Simulation summary

Compound & System & Theory & Remark & Bader charge on the reacting Si atom in the transition state [e] & Bader charge on the reacting H atom in the transition state [e] \\
\hline
a-SiO$_{2}$ slab with 4.1 surface OH per nm² & reaction C3H9Si* + H2O → C3H10OSi + H* at a full inhibitor layer of (dimethylamino)trimethylsilane (bound by SiMe3(NMe2) + H* → SiC3H9* + C2H7N; 2.8 per nm²), 1.45 nm² cell & r2SCAN+rVV10 & one patch of a glass that a learned potential made; the slab has a lower form & 3.03 & 0.66 \\